Computed values

## monoclinic HfO2 (P2_1/c), tantalum interstitial, spin magnetic moments of 0 and 1 μB in charge states +3 and +2, respectively
HISS results
remark: the spin is unsure; this method missed its lab check
(+3/+2) level relative to the valence band maximum: 4.01 eV
(+3/+2) level's depth below the conduction band minimum: 2.57 eV